Relaxed structures from a DFT study of interstitial H near the interface of Si3N4 on the polar faces of GaN

They can include metastable forms and reference structures, such as a clean host or a free molecule. Learned potentials proposed many of the starting structures, and made any amorphous part.

A periodic cell (Ga75H22N146Si50, net moment 1 μB), relaxed in r2SCAN:
293
Lattice="11.4786 0 0 -0.4415 11.4701 0 -0.2932 -0.2245 23.9293" pbc="T T T"
Ga 6.693 0.152 0.333
N 10.193 1.198 0.41
N 0.046 6.619 0.537
N 9.188 4.385 0.681
N 4.301 11.055 0.687
N 1.727 0.405 0.825
N 7.018 1.897 0.794
N 3.844 2.684 0.825
N 0.771 3.553 0.827
N 6.144 4.923 0.776
N 3.075 5.752 0.849
N 2.196 8.833 0.828
N 10.575 9.616 0.796
N 7.558 10.297 0.827
N 8.314 7.329 0.941
N 5.285 8.046 0.888
Ga 8.77 2.458 1.245
Ga 0.441 1.656 1.343
Ga 5.696 3.095 1.409
Ga 10.958 4.86 1.423
Ga 4.766 6.226 1.424
Ga 1.803 7.006 1.365
Ga 10.155 7.819 1.361
Ga 0.877 10.161 1.396
Ga 9.294 10.97 1.363
Ga 3.414 0.872 1.457
Ga 2.595 4.069 1.467
Ga 7.855 5.529 1.478
Ga 3.951 9.322 1.478
Ga 7.002 8.594 1.57
H 6.562 0.265 2.531
N 0.38 1.725 3.322
N 8.812 2.495 3.258
N 10.987 4.819 3.34
N 1.714 7.074 3.347
N 10.125 7.835 3.316
N 9.252 10.929 3.315
N 3.504 0.929 3.4
N 5.68 3.232 3.359
N 2.592 3.985 3.404
N 7.889 5.535 3.39
N 4.832 6.301 3.386
N 3.937 9.355 3.396
N 0.843 10.11 3.363
N 6.579 0.184 3.542
N 7.021 8.607 3.462
Ga 1.702 0.439 3.993
Ga 10.117 1.236 4
Ga 7.053 2.022 4.005
Ga 3.922 2.718 4.034
Ga 0.822 3.494 4.001
Ga 9.233 4.258 3.99
Ga 6.117 5.012 4.025
Ga 3.04 5.791 3.992
Ga -0.031 6.588 4.02
Ga 8.373 7.319 4.025
Ga 2.146 8.844 4.022
Ga 10.565 9.628 3.992
Ga 7.52 10.388 4.047
Ga 5.246 8.069 4.064
Ga 4.337 11.131 4.083
N 9.232 4.266 5.94
N 10.551 9.639 5.946
N 1.708 0.45 5.962
N 10.112 1.218 5.961
N 7.027 1.984 5.957
N 3.921 2.733 5.981
N 0.827 3.5 5.955
N 6.129 5.021 5.964
N 3.038 5.795 5.952
N -0.048 6.574 5.964
N 8.358 7.336 5.961
N 5.244 8.087 5.993
N 2.151 8.866 5.969
N 7.477 10.402 5.981
N 4.361 11.15 6.013
Ga 6.58 0.201 6.619
Ga 3.461 0.96 6.634
Ga 0.399 1.724 6.633
Ga 8.787 2.488 6.605
Ga 5.687 3.238 6.61
Ga 2.592 4.014 6.607
Ga 10.998 4.781 6.597
Ga 7.9 5.544 6.57
Ga 4.799 6.291 6.605
Ga 1.728 7.078 6.598
Ga 10.12 7.868 6.608
Ga 7.02 8.612 6.592
Ga 3.911 9.359 6.625
Ga 0.831 10.144 6.63
Ga 9.242 10.906 6.626
N 11.005 4.788 8.549
N 7.891 5.563 8.507
N 1.728 7.087 8.54
N 7.008 8.623 8.531
N 6.56 0.191 8.574
N 3.458 0.966 8.588
N 0.403 1.724 8.608
N 8.773 2.494 8.554
N 5.677 3.235 8.558
N 2.589 4.016 8.565
N 4.799 6.287 8.551
N 10.121 7.902 8.557
N 3.904 9.354 8.561
N 0.833 10.149 8.603
N 9.23 10.908 8.582
Ga 9.217 4.3 9.135
Ga -0.043 6.599 9.144
Ga 8.347 7.351 9.128
Ga 5.246 8.08 9.148
Ga 10.101 1.226 9.208
Ga 7.005 1.977 9.2
Ga 3.908 2.751 9.226
Ga 0.843 3.512 9.248
Ga 6.14 5.018 9.163
Ga 3.023 5.799 9.201
Ga 2.145 8.856 9.23
Ga 7.459 10.393 9.195
Ga 4.329 11.139 9.182
Ga 1.72 0.443 9.297
Ga 10.56 9.676 9.29
N 8.352 7.379 11.043
N 10.073 1.244 11.148
N 9.204 4.343 11.06
N 6.149 4.99 11.112
N 3.011 5.804 11.148
N -0.054 6.637 11.065
N 5.253 8.05 11.083
N 4.283 11.095 11.12
N 7 1.961 11.168
N 3.905 2.762 11.185
N 0.833 3.53 11.247
N 2.153 8.832 11.187
N 7.441 10.393 11.162
N 1.735 0.436 11.294
N 10.566 9.745 11.325
Ga 6.488 0.151 11.715
Ga 8.781 2.566 11.702
Ga 10.965 4.87 11.656
Ga 7.877 5.627 11.717
Ga 4.802 6.255 11.702
Ga 10.098 7.902 11.735
Ga 7.005 8.59 11.706
Ga 5.681 3.227 11.781
Ga 1.68 7.051 11.819
Ga 3.938 9.284 11.753
Ga 3.512 0.972 11.86
Ga 0.357 1.718 11.864
Ga 2.604 4.057 11.923
Ga 9.136 10.999 11.873
Ga 0.935 10.105 12.012
H 0.202 1.541 13.403
N 6.091 -0.037 13.541
H 3.891 1.169 13.473
N 8.938 2.956 13.555
N 10.787 5.204 13.592
N 8.076 5.781 13.637
N 5.006 6.107 13.6
N 9.993 7.825 13.636
N 6.979 8.286 13.599
N 1.397 7.128 13.745
N 4.056 8.68 13.749
N 2.94 4.281 13.799
N 9.008 0.002 13.944
N 5.572 3.15 13.86
H -0.021 4.54 14.008
N 1.574 9.818 13.961
H 6.54 3.387 14.102
Si 9.142 4.576 14.083
Si 8.396 7.423 14.148
H 4.262 9.62 14.122
Si 5.492 7.612 14.193
Si 4.549 4.653 14.345
Si -0.224 6.839 14.266
H 0.43 2.666 14.448
Si 5.533 1.311 14.524
Si 2.382 8.336 14.477
H 9.307 10.973 14.488
Si 6.941 11.18 14.619
Si 8.803 1.717 14.71
N 0.538 3.396 15.16
Si 0.885 10.599 15.242
N 7.214 1.377 15.26
Si 2.162 3.908 15.262
N 1.504 0.807 15.495
N 10.658 10.643 15.665
N 3.356 2.739 15.841
N 9.188 4.331 15.752
N 4.626 0.445 15.898
N 10.07 1.837 15.913
N 5.686 7.646 15.908
N 8.458 7.861 15.859
N 6.576 10.174 15.93
N -0.4 6.787 16.019
N 4.697 4.841 16.078
Si 10.595 3.458 16.172
N 2.797 8.036 16.17
Si -0.122 0.806 16.263
Si 3.002 1.177 16.269
H 9.032 5.124 16.359
N 1.937 5.256 16.397
Si 7.027 8.589 16.438
Si 9.793 7.582 16.895
Si 4.369 7.928 16.901
N 1.275 10.032 16.886
Si 5.247 10.863 16.901
H 6.395 2.054 17.027
Si 4.525 3.35 16.963
Si 3.437 5.403 17.19
Si 0.484 5.748 17.152
Si -0.378 10.197 17.284
N 4.236 9.575 17.534
N 11.054 4.208 17.614
Si 2.496 9.163 17.581
N 5.686 2.369 17.699
N 2.565 1.362 17.915
H 6.786 6.059 17.851
N 10.291 8.915 17.933
N -0.163 0.315 17.989
N 9.378 6.442 18.096
N 4.058 6.699 18.102
N 6.832 0.125 18.16
N 3.489 4.013 18.187
N 7.071 8.769 18.157
H 1.988 0.636 18.314
H 8.761 2.136 18.554
N 0.585 6.739 18.592
Si 7.908 5.999 18.8
Si 2.65 2.748 18.91
Si 7.349 10.367 18.862
Si 10.041 3.888 19.047
Si 5.896 1.289 19.117
N 9.612 2.204 19.11
N 8.334 4.431 19.334
N 2.083 8.845 19.308
Si 10.344 0.688 19.399
Si 10.547 6.513 19.38
N 8.951 10.674 19.484
Si 10.082 9.298 19.626
Si 6.485 8.131 19.718
Si 4.261 6.274 19.821
N 4.945 -0.057 19.922
N 1.285 3.036 19.949
Si 1.59 7.265 19.932
N 3.803 2.316 20.088
N 10.903 4.974 20.08
N 5.42 4.897 20.166
N 2.555 5.862 20.269
N 7.478 6.872 20.259
N 9.876 7.781 20.322
N 4.877 7.939 20.274
N 6.594 9.777 20.311
N 6.394 2.456 20.37
Si 7.105 4.034 20.436
N 2.118 0.32 20.473
Si 1.676 10.064 20.527
Si 1.105 4.655 20.607
N -0.057 9.896 20.574
Si 3.743 0.764 20.746
Si 4.75 9.768 20.745
Si 4.883 3.368 20.753
Si 1.109 1.604 21.028
N 10.974 0.945 21.104
H -0.411 10.711 21.092
N 0.69 7.368 21.55
Si 8.676 7.384 21.476
H 0.148 8.231 21.512
N 3.095 9.838 21.619
H 7.599 0.97 21.77
Si 7.227 10.13 21.896
N 8.328 0.324 22.104
N 7.358 4.283 22.172
N 0.761 4.829 22.315
N 8.165 8.783 22.308
N 4.016 0.92 22.431
N 4.512 3.607 22.412
N 9.528 6.041 22.37
N 5.498 10.262 22.421
Si 9.808 1.26 22.496
N 1.657 2.297 22.517
N 10.113 3.034 22.51
H 5.484 6.084 22.586
Si -0.169 6.241 22.653
Si 8.962 4.393 22.841
Si 3.879 10.78 22.885
Si 3.399 2.391 23.037
Si 0.371 3.351 23.038
Si 5.785 4.686 22.962
H 1.942 8.598 23.735
H 10.232 9.401 23.703
H 5.034 7.858 23.797
H 7.963 7.204 23.858
H 7.6 9.581 23.901

A periodic cell (Ga75H22N146Si50, charge -1), relaxed in r2SCAN:
293
Lattice="11.4786 0 0 -0.4415 11.4701 0 -0.2932 -0.2245 23.9293" pbc="T T T"
H 7.286 10.328 0.068
N 0.004 6.6 0.557
N 9.137 4.412 0.691
N 6.877 1.978 0.845
N 3.777 2.706 0.831
N 0.723 3.521 0.813
N 6.087 4.978 0.776
N 4.28 11.082 0.792
N 1.684 0.394 0.897
N 3.014 5.757 0.892
N 8.264 7.361 0.941
N 5.214 8.066 0.914
N 2.122 8.841 0.861
N 10.485 9.634 0.857
N 7.367 10.387 1.072
N 9.97 1.264 1.241
Ga 0.377 1.633 1.289
Ga 8.565 2.589 1.289
Ga 5.596 3.186 1.438
Ga 10.916 4.825 1.418
Ga 4.707 6.249 1.428
Ga 1.742 7.01 1.384
Ga 10.106 7.814 1.357
Ga 0.797 10.165 1.431
Ga 6.492 0.27 1.484
Ga 3.357 0.893 1.478
Ga 2.515 4.061 1.46
Ga 7.806 5.57 1.464
Ga 3.873 9.336 1.506
Ga 9.16 10.88 1.51
Ga 6.943 8.6 1.583
H 9.911 1.44 2.235
N 10.075 7.821 3.334
N 6.501 0.185 3.446
N 3.449 0.937 3.435
N 0.33 1.715 3.407
N 8.714 2.519 3.403
N 5.597 3.259 3.403
N 2.525 3.986 3.417
N 10.93 4.803 3.352
N 7.836 5.547 3.394
N 4.776 6.304 3.403
N 1.658 7.074 3.375
N 3.874 9.354 3.431
N 0.777 10.103 3.409
N 6.958 8.597 3.493
N 9.174 10.879 3.473
Ga 1.648 0.441 4.013
Ga 6.955 1.993 4.015
Ga 0.765 3.477 4.02
Ga 9.169 4.268 4.026
Ga 6.067 5.023 4.038
Ga 2.987 5.784 3.99
Ga -0.086 6.57 4.027
Ga 8.317 7.325 4.034
Ga 2.09 8.845 4.043
Ga 10.508 9.604 4.046
Ga 10.066 1.22 4.13
Ga 3.852 2.726 4.053
Ga 5.188 8.067 4.075
Ga 7.4 10.402 4.08
Ga 4.311 11.146 4.082
N 1.666 0.438 6
N 6.965 1.973 5.988
N 3.869 2.731 6.007
N 0.782 3.499 5.988
N 9.19 4.275 5.982
N 6.09 5.022 5.984
N 2.996 5.788 5.963
N -0.091 6.564 5.981
N 8.318 7.335 5.981
N 5.199 8.08 6.013
N 2.108 8.858 5.995
N 10.512 9.622 6
N 7.414 10.398 6.025
N 4.314 11.144 6.029
N 10.065 1.21 6.058
Ga 6.523 0.196 6.642
Ga 3.42 0.951 6.647
Ga 8.724 2.493 6.623
Ga 5.637 3.236 6.619
Ga 2.547 4.012 6.622
Ga 10.959 4.776 6.619
Ga 7.856 5.547 6.589
Ga 4.756 6.285 6.614
Ga 1.688 7.068 6.605
Ga 10.081 7.852 6.631
Ga 6.974 8.604 6.607
Ga 3.87 9.356 6.633
Ga 0.37 1.72 6.664
Ga 0.793 10.135 6.655
Ga 9.188 10.882 6.654
N 7.861 5.557 8.525
N 1.703 7.074 8.549
N 6.982 8.611 8.548
N 6.527 0.182 8.599
N 3.43 0.955 8.604
N 0.379 1.716 8.634
N 8.739 2.49 8.574
N 5.646 3.23 8.57
N 2.561 4.007 8.581
N 10.98 4.778 8.571
N 4.772 6.277 8.562
N 10.095 7.886 8.58
N 3.879 9.345 8.571
N 0.806 10.135 8.625
N 9.199 10.892 8.609
Ga 9.19 4.295 9.146
Ga 8.321 7.341 9.145
Ga 10.071 1.216 9.214
Ga 6.972 1.97 9.208
Ga 3.88 2.739 9.239
Ga 6.112 5.008 9.175
Ga 3 5.788 9.212
Ga -0.064 6.587 9.158
Ga 5.219 8.07 9.157
Ga 2.124 8.842 9.236
Ga 7.426 10.383 9.211
Ga 4.299 11.128 9.202
Ga 1.695 0.43 9.312
Ga 0.821 3.504 9.267
Ga 10.534 9.664 9.308
N 9.193 4.338 11.066
N 6.138 4.975 11.123
N -0.059 6.624 11.075
N 8.343 7.366 11.056
N 5.246 8.039 11.089
N 4.268 11.082 11.136
N 10.056 1.234 11.151
N 6.984 1.951 11.17
N 3.889 2.745 11.19
N 3.005 5.792 11.155
N 2.148 8.814 11.186
N 7.425 10.384 11.173
N 1.711 0.418 11.292
N 0.826 3.518 11.262
N 10.553 9.732 11.336
Ga 6.472 0.145 11.726
Ga 8.765 2.56 11.696
Ga 10.957 4.858 11.668
Ga 7.866 5.614 11.736
Ga 4.796 6.247 11.712
Ga 10.093 7.886 11.745
Ga 6.999 8.579 11.715
Ga 5.662 3.207 11.786
Ga 1.677 7.037 11.827
Ga 3.93 9.27 11.767
Ga 3.484 0.954 11.891
Ga 0.342 1.702 11.87
Ga 2.605 4.045 11.938
Ga 9.124 10.99 11.883
Ga 0.934 10.086 12.015
H 0.184 1.527 13.405
H 3.764 1.113 13.46
N 8.933 2.953 13.54
N 6.117 -0.012 13.557
N 10.8 5.187 13.597
N 5.037 6.101 13.598
N 10.014 7.805 13.639
N 7.005 8.28 13.601
N 8.09 5.77 13.651
N 1.419 7.103 13.748
N 4.086 8.662 13.748
N 2.977 4.281 13.8
N 9.038 -0.022 13.919
N 5.603 3.127 13.866
N 1.628 9.786 13.926
H -0.003 4.525 14.012
H 6.579 3.376 14.07
Si 9.156 4.562 14.093
H 4.278 9.601 14.133
Si 8.417 7.414 14.161
Si 5.521 7.603 14.202
Si -0.202 6.822 14.274
H 0.491 2.676 14.439
Si 4.586 4.648 14.351
Si 2.414 8.306 14.482
H 9.351 10.956 14.46
Si 5.63 1.325 14.585
Si 6.979 11.159 14.62
Si 8.855 1.705 14.686
N 0.593 3.399 15.155
Si 0.962 10.583 15.206
N 7.287 1.363 15.276
Si 2.213 3.912 15.275
N 1.587 0.794 15.432
N 10.729 10.623 15.571
N 10.147 1.828 15.829
N 3.418 2.747 15.837
N 9.219 4.303 15.758
N 4.689 0.461 15.902
N 5.717 7.646 15.909
N 8.488 7.85 15.863
N 6.615 10.167 15.932
N -0.363 6.775 16.015
N 4.755 4.846 16.071
Si -0.051 0.79 16.166
Si 10.645 3.446 16.169
N 2.832 8.021 16.169
Si 3.059 1.181 16.251
H 9.069 5.096 16.368
N 1.994 5.252 16.409
Si 7.06 8.582 16.453
Si 9.831 7.573 16.898
Si 4.402 7.929 16.908
N 1.319 10.019 16.853
Si 5.297 10.866 16.928
Si 4.603 3.352 16.961
H 6.485 2.057 17.067
Si 3.498 5.4 17.198
Si 0.533 5.747 17.159
Si -0.346 10.191 17.215
N 4.26 9.58 17.517
N -0.374 4.22 17.596
Si 2.526 9.163 17.594
N 5.757 2.378 17.708
H 6.836 6.049 17.846
N -0.112 0.321 17.859
N 2.609 1.367 17.885
N 10.339 8.918 17.899
N 9.42 6.433 18.093
N 4.105 6.7 18.106
N 6.851 0.124 18.172
N 3.577 4.011 18.183
N 7.093 8.768 18.158
H 2.072 0.629 18.315
H 8.694 2.204 18.43
N 0.628 6.748 18.589
Si 7.947 6.003 18.81
N 9.599 2.228 18.889
Si 2.761 2.737 18.901
Si 7.388 10.371 18.879
Si 10.061 3.895 19.017
Si 10.37 0.74 19.215
Si 5.905 1.292 19.165
N 2.13 8.848 19.326
N 8.374 4.446 19.359
Si 10.591 6.51 19.384
N 9.013 10.701 19.39
Si 10.135 9.322 19.606
Si 6.532 8.135 19.732
Si 4.305 6.281 19.837
N 1.435 3.082 19.93
Si 1.625 7.272 19.944
N 5.027 -0.101 19.969
N 3.949 2.238 20.026
N 10.959 4.959 20.058
N 5.447 4.897 20.18
N 2.597 5.879 20.28
N 7.522 6.869 20.257
N 9.915 7.796 20.302
N 4.923 7.927 20.28
N 6.691 9.753 20.333
N 6.456 2.471 20.391
N 2.203 0.322 20.451
Si 7.137 4.049 20.456
Si 1.167 4.658 20.621
N -0.007 9.917 20.562
Si 1.739 10.072 20.566
Si 3.822 0.71 20.792
N 11.058 1.06 20.768
Si 4.933 3.352 20.763
Si 4.816 9.729 20.823
Si 1.178 1.622 20.931
H -0.351 10.779 21.001
Si 8.722 7.383 21.481
H 0.157 8.211 21.527
N 0.706 7.352 21.561
N 3.151 9.873 21.677
Si 7.302 10.106 21.944
H 7.719 0.923 22.043
N 8.474 0.235 22.115
N 7.34 4.324 22.192
N 0.775 4.79 22.325
Si 10.128 1.046 22.362
N 4.492 3.623 22.403
N 9.551 6.023 22.356
N 8.217 8.732 22.355
N 5.548 10.14 22.422
N 4.086 0.935 22.471
N 1.671 2.277 22.471
N 10.088 3.019 22.495
H 5.443 6.117 22.581
Si -0.164 6.2 22.648
Si 8.968 4.363 22.818
Si 5.757 4.72 22.948
Si 3.388 2.389 23.03
Si 0.313 3.273 23.002
Si 4.061 10.821 22.966
H 4.969 7.9 23.824
H 1.876 8.627 23.768
H 10.095 9.472 23.767
H 7.923 7.308 23.858

A periodic cell (Ga75H22N146Si50, charge +1), relaxed in HSE06:
293
Lattice="11.4786 0 0 -0.4415 11.4701 0 -0.2932 -0.2245 23.9293" pbc="T T T"
H 7.285 10.233 0.008
N 10.177 1.214 0.415
N 0.032 6.633 0.536
N 9.197 4.418 0.67
N 1.694 0.42 0.842
N 3.818 2.711 0.828
N 0.753 3.562 0.825
N 6.129 4.988 0.75
N 2.161 8.852 0.829
N 10.537 9.633 0.786
N 4.291 11.076 0.763
N 3.054 5.773 0.876
N 8.308 7.346 0.924
N 5.265 8.08 0.895
N 7.013 1.976 1.042
N 7.426 10.38 0.995
Ga 8.91 2.537 1.2
Ga 9.237 10.96 1.328
Ga 6.484 0.144 1.444
Ga 0.427 1.671 1.353
Ga 5.585 3.257 1.419
Ga 10.97 4.897 1.413
Ga 4.743 6.274 1.418
Ga 1.779 7.028 1.368
Ga 10.136 7.838 1.353
Ga 0.839 10.175 1.394
Ga 3.37 0.894 1.459
Ga 2.56 4.089 1.466
Ga 7.847 5.556 1.462
Ga 3.902 9.321 1.494
Ga 7.002 8.59 1.569
H 7.166 2.033 2.046
N 8.791 2.498 3.242
N 0.352 1.737 3.327
N 10.965 4.829 3.331
N 10.103 7.842 3.312
N 9.215 10.935 3.297
N 6.53 0.194 3.393
N 3.474 0.944 3.403
N 5.651 3.252 3.37
N 2.566 3.996 3.404
N 7.871 5.542 3.377
N 4.813 6.312 3.383
N 1.689 7.085 3.35
N 3.907 9.36 3.409
N 0.812 10.119 3.362
N 7 8.607 3.466
Ga 1.678 0.445 3.993
Ga 10.091 1.231 3.994
Ga 3.888 2.729 4.041
Ga 0.798 3.505 4.001
Ga 9.21 4.264 3.982
Ga 6.1 5.031 4.032
Ga 3.02 5.803 3.987
Ga -0.054 6.598 4.022
Ga 8.352 7.329 4.025
Ga 2.117 8.856 4.028
Ga 10.529 9.64 3.983
Ga 7.456 10.418 4.018
Ga 6.996 1.985 4.052
Ga 5.226 8.078 4.065
Ga 4.335 11.149 4.067
N 9.211 4.266 5.928
N 3.019 5.799 5.947
N 10.524 9.643 5.937
N 1.685 0.453 5.959
N 10.088 1.22 5.951
N 7.003 1.981 5.967
N 3.899 2.737 5.982
N 0.805 3.505 5.951
N 6.112 5.026 5.965
N -0.069 6.577 5.962
N 8.341 7.337 5.959
N 5.224 8.091 5.993
N 2.127 8.87 5.97
N 7.45 10.41 5.961
N 4.341 11.155 6.002
Ga 6.554 0.19 6.625
Ga 3.442 0.959 6.632
Ga 0.378 1.727 6.628
Ga 8.772 2.491 6.606
Ga 5.661 3.247 6.616
Ga 2.571 4.02 6.607
Ga 10.977 4.784 6.595
Ga 7.883 5.547 6.572
Ga 4.779 6.296 6.608
Ga 1.709 7.08 6.599
Ga 10.101 7.873 6.608
Ga 7.002 8.617 6.586
Ga 3.89 9.364 6.621
Ga 0.806 10.146 6.627
Ga 9.214 10.906 6.618
N 8.758 2.493 8.546
N 10.99 4.785 8.542
N 7.879 5.559 8.504
N 4.787 6.283 8.549
N 1.716 7.082 8.536
N 6.995 8.622 8.524
N 6.546 0.188 8.572
N 3.445 0.961 8.58
N 0.387 1.723 8.595
N 5.664 3.233 8.554
N 2.575 4.014 8.559
N 10.107 7.899 8.553
N 3.891 9.352 8.554
N 0.814 10.143 8.592
N 9.212 10.905 8.573
Ga 9.205 4.298 9.138
Ga -0.055 6.596 9.144
Ga 8.333 7.349 9.128
Ga 5.233 8.077 9.148
Ga 10.087 1.222 9.203
Ga 6.992 1.974 9.2
Ga 3.893 2.745 9.227
Ga 0.831 3.51 9.245
Ga 6.127 5.014 9.168
Ga 3.011 5.795 9.206
Ga 2.131 8.853 9.226
Ga 7.444 10.39 9.2
Ga 4.315 11.134 9.189
Ga 1.704 0.436 9.287
Ga 10.545 9.674 9.29
N 8.344 7.371 11.04
N 10.063 1.238 11.139
N 9.199 4.335 11.058
N 6.142 4.978 11.114
N 3.005 5.798 11.148
N -0.06 6.629 11.061
N 5.246 8.04 11.081
N 4.279 11.085 11.121
N 6.993 1.957 11.161
N 3.895 2.751 11.177
N 0.829 3.524 11.237
N 2.145 8.826 11.18
N 7.43 10.389 11.165
N 1.716 0.421 11.262
N 10.553 9.736 11.319
Ga 6.476 0.152 11.723
Ga 8.774 2.559 11.703
Ga 10.961 4.862 11.658
Ga 7.872 5.617 11.722
Ga 4.798 6.244 11.712
Ga 10.091 7.89 11.736
Ga 6.998 8.58 11.71
Ga 0.354 1.708 11.849
Ga 5.666 3.211 11.781
Ga 1.674 7.046 11.82
Ga 3.93 9.273 11.754
Ga 3.488 0.956 11.868
Ga 2.605 4.048 11.927
Ga 9.128 10.996 11.871
Ga 0.929 10.099 12.008
H 0.214 1.518 13.392
H 3.739 1.108 13.45
N 6.111 0.009 13.557
N 8.949 2.946 13.553
N 10.8 5.191 13.59
N 8.087 5.766 13.635
N 5.019 6.087 13.605
N 9.995 7.807 13.632
N 6.983 8.268 13.598
N 1.399 7.125 13.743
N 4.059 8.667 13.744
N 2.952 4.271 13.804
N 9.03 -0.005 13.941
N 5.58 3.122 13.876
H -0.012 4.53 14.012
N 1.572 9.809 13.957
H 6.549 3.377 14.093
Si 9.158 4.566 14.081
H 4.267 9.6 14.127
Si 8.401 7.406 14.151
Si 5.496 7.595 14.195
Si -0.219 6.828 14.266
Si 4.555 4.637 14.362
H 0.459 2.656 14.464
Si 2.384 8.331 14.481
H 9.327 10.971 14.49
Si 5.617 1.335 14.59
Si 6.965 11.177 14.625
Si 8.846 1.712 14.716
N 0.561 3.394 15.163
Si 0.908 10.597 15.249
N 7.268 1.37 15.294
Si 2.182 3.907 15.275
N 1.535 0.803 15.508
N 9.211 4.319 15.747
N 10.684 10.648 15.67
N 4.667 0.467 15.908
N 10.109 1.834 15.911
N 3.376 2.742 15.854
N 5.695 7.64 15.907
N 8.469 7.848 15.858
N 6.593 10.168 15.928
N -0.389 6.778 16.016
N 4.707 4.83 16.093
Si 10.62 3.458 16.173
N 2.808 8.036 16.173
Si -0.086 0.805 16.273
Si 3.032 1.178 16.281
H 9.049 5.108 16.358
N 1.952 5.249 16.409
Si 7.039 8.58 16.434
Si 9.808 7.577 16.895
Si 4.381 7.926 16.9
N 1.296 10.027 16.89
Si 5.276 10.861 16.912
Si 4.54 3.341 16.986
H 6.418 2.05 17.067
Si 3.449 5.392 17.203
Si 0.495 5.747 17.154
Si -0.356 10.195 17.288
N 4.25 9.575 17.524
N 11.07 4.212 17.616
Si 2.516 9.162 17.591
N 5.697 2.357 17.725
N 2.6 1.355 17.928
H 6.805 6.055 17.86
N 10.312 8.91 17.929
N -0.132 0.313 17.995
N 9.401 6.433 18.095
N 4.067 6.696 18.103
N 6.849 0.116 18.169
N 3.511 4.006 18.211
N 7.088 8.763 18.15
H 2.041 0.619 18.331
H 8.772 2.139 18.607
N 0.606 6.742 18.591
Si 7.933 5.998 18.805
Si 2.682 2.731 18.935
Si 7.374 10.357 18.865
Si 10.065 3.892 19.048
Si 5.91 1.27 19.142
N 9.649 2.207 19.116
N 8.358 4.429 19.344
N 2.114 8.846 19.328
Si 10.37 0.683 19.398
Si 10.569 6.515 19.376
N 8.983 10.672 19.478
Si 10.114 9.3 19.623
Si 6.505 8.126 19.712
Si 4.277 6.276 19.818
Si 1.608 7.266 19.931
N 4.985 -0.067 19.953
N 1.309 3.035 19.963
N 3.816 2.294 20.129
N 10.93 4.978 20.081
N 5.434 4.896 20.19
N 2.568 5.862 20.274
N 7.501 6.867 20.259
N 9.9 7.781 20.317
N 4.9 7.924 20.268
N 6.641 9.758 20.309
N 6.409 2.463 20.379
Si 7.112 4.043 20.432
N 2.147 0.319 20.503
Si 1.13 4.662 20.604
N -0.023 9.893 20.577
Si 1.718 10.063 20.562
Si 3.778 0.73 20.794
Si 4.902 3.356 20.761
Si 4.785 9.735 20.787
Si 1.139 1.605 21.036
N 10.999 0.945 21.12
H -0.381 10.702 21.095
N 0.699 7.366 21.548
Si 8.694 7.396 21.466
H 0.153 8.225 21.494
N 3.139 9.882 21.659
H 7.572 0.938 21.924
Si 7.257 10.106 21.904
N 8.362 0.309 22.096
N 7.364 4.294 22.177
N 0.773 4.83 22.318
N 8.207 8.769 22.326
N 4.528 3.621 22.424
N 9.544 6.04 22.361
N 5.528 10.148 22.393
N 4.08 0.935 22.476
Si 9.81 1.263 22.458
N 1.673 2.3 22.531
N 10.114 3.034 22.517
H 5.488 6.132 22.559
Si -0.164 6.239 22.634
Si 8.975 4.413 22.816
Si 5.784 4.733 22.921
Si 4.041 10.813 22.933
Si 3.414 2.4 23.03
Si 0.378 3.353 23.031
H 1.921 8.626 23.738
H 10.172 9.392 23.697
H 7.965 7.277 23.844
H 5.013 7.91 23.806
